Cr₂SrK₂O₈ (R-3m, no. 166) was studied in HSE, where its calculated band gap equals 4.29 eV.